1. tetragonal La2Ni4InSi3 (space group P-4m2, no. 115): TASK reflectance at 589 nm 48.65 %, refractive index at 589 nm 2.472, extinction coefficient at 589 nm 2.684, refractive index at 193 nm 1.752, extinction coefficient at 193 nm 1.970